r2SCAN shifted to the HSE06 gap predicts that NaPrW2O8 (C2/m, #12) has a refractive index at long wavelengths of 2.02, an electronic permittivity of 4.06, a refractive index at 589 nm of 2.06, a birefringence at long wavelengths of 0.041, a birefringence at 589 nm of 0.046 and a Abbe number of 31.
r2SCAN shifted to the HSE06 gap predicts that PmTb2HoN4 (P2/m, #10) has a refractive index at long wavelengths of 3.31, an electronic permittivity of 10.9, a refractive index at 589 nm of 2.83, a birefringence at long wavelengths of 0.013, a birefringence at 589 nm of 0.010 and an onset of direct absorption at 1 per μm of 0.89 eV.